Simulation summary

Mg2ScZn intermetallic (I4/mmm, tetragonal), (100)-oriented surface, 11.3 Å film by LDA → work function 3.79 eV
tungsten molybdenum sulfide (WMoS4), Sc_Mo in a sheet, 1 in 6 by HSE06 → work function 5.79 eV
NbSn2S4Se2 (C2/m, monoclinic), 2D form, 2 layers by optB88-vdW → work function 5.83 eV
Sc4BBi2 (I4/mmm, tetragonal), (001)-oriented surface, 7.5 Å film by HISS+SOC → work function 2.68 eV